Computed values

- Sr2PdH4 (I4/mmm): DFT-PBEsol effective mass of electrons 0.42 m_0
- Heusler NbCo2Al (Fm-3m), biaxial ε_∥ = +1.6%, (001) plane: DFT-r2SCAN density 7.420 g/cm^3, mean nearest-neighbour distance 2.586 Å, shortest Nb–X distance (X in the first shell) 2.586 Å, maximum first-shell Nb–neighbour separation r_max 2.586 Å, perpendicular strain ε_⊥ along the (001) normal -1.390 %
- NiPtF6 (R-3): B1WC largest on-site spin moment 1.758 μB
- Cs2SeCl4Br2 (I4/mmm), biaxial ε_∥ = +3%, (001) plane: LDA (VWN) calculated E_g^dir 2.362 eV
- Hf2SnS3Se3 (P3m1), biaxial ε_∥ = -1.5%, (0001) plane: BEEF-vdW volume 25.7 Å3/atom
- ordered PdIn0.5Al0.5 (P4/mmm): DFT-r2SCAN volume 15.8 Å3/atom
- Na3H2F (P-3m1): PBE0 calculated E_g^dir 6.660 eV
- Ba2Ca2Au4As3P (Cm): DFT-PBEsol ΔE_f -0.92 eV per atom
- LiSn2I5 (C2), under uniaxial strain of +2% in the [100] direction: DFT-PBEsol calculated band gap 1.07 eV
- Al2STe2 (Imm2), lattice parameters set to Ga2STe2 values: HISS calculated band gap 3.52 eV
- InAl2P2As (I-4m2): PBEsol+D3(BJ) ΔE_f -0.34 eV per atom
- Li2SrS2 (P-3m1): DFT-PBEsol lowest zone-centre optic mode frequency (negative when imaginary) 157.4 cm⁻¹, direction-averaged lattice contribution to the thermal conductivity at room temperature 6.705 W/mK, κ_L perpendicular to c at room temperature 6.806 W/mK, lattice thermal conductivity κ_L along c at room temperature 6.502 W/mK, average κ_L at room temperature (isotopically pure) 6.776 W/mK, average electronic part of the relative permittivity 4.444
- MoRuNiAl (F-43m): HISS (remark: doubtful) lowest zone-centre optic mode frequency (negative when imaginary) 147.6 cm⁻¹
- MgAl2Se4 (I-42m): DFT (LDA) (remark: doubtful: it includes the strain energy of another functional's geometry) ΔE_f -0.95 eV per atom
- TaW2MoP4 (Pmm2): DFT-PBEsol bulk modulus B 242 GPa
- Li2MgZnH6 (R3), pressure: 6 GPa: N12 ε_s 12.6